Formula; Symmetry; Theory; Result
Ta4BTe8; Pbam; r²SCAN+rVV10; "unscreened plasma energy of the conduction electrons 1.90 eV; lowest bare plasma energy over all polarisations 0.80 eV; lowest bulk plasmon energy 19.48 eV; solar absorptance of an opaque sample 58 %; T_vis of a 10 nm film 37 %; hyperbolic window width 0.00 eV"
GaZn3Ca2; No. 69; DFT (r2SCAN); "unscreened plasma energy of the conduction electrons 4.63 eV; lowest bare plasma energy over all polarisations 4.48 eV; lowest bulk plasmon energy 12.26 eV; quasi-static Q_LSPR (−ε1/ε2) at 633 nm 1.5; solar absorptance of an opaque sample 29 %; T_vis of a 10 nm film 43 %"
La2Au3Ga4Ge; P-4m2; DFT (r2SCAN); "unscreened plasma energy of the conduction electrons 4.42 eV; lowest bare plasma energy over all polarisations 2.97 eV; lowest bulk plasmon energy 12.94 eV; quasi-static Q_LSPR (−ε1/ε2) at 633 nm 0.13; solar absorptance of an opaque sample 39 %; T_vis of a 10 nm film 23 %"
NdIrSi3; I4mm; DFT (r2SCAN); "unscreened plasma energy of the conduction electrons 4.11 eV; lowest bare plasma energy over all polarisations 3.93 eV; lowest bulk plasmon energy 17.39 eV; solar absorptance of an opaque sample 44 %; T_vis of a 10 nm film 21 %; hyperbolic window width 0.00 eV"